At the PBEsol ΔSCF on r2SCAN+rVV10 geometries level, a surface Ir atom (bonded to H, O and 9 Ir; 1.2 Å below the adsorbate-free surface's top heavy atom) beside reacted B2H6 (split into B2H4 (on Ir and O) and 2 × H (on Ir)) on p(2×2)-O/Ir(111) (0.25 ML, fcc hollow) (surface coverage 0.98 nm⁻²) (remark: its lab check passed, but had no case like this; other products may be lower) shows an Ir 4f7/2 core-level binding energy (CLBE, Fermi-level reference, aligned to one measured peak) of 60.64 eV and a XPS chemical shift of Ir 4f7/2 from the substrate component of -0.17 eV.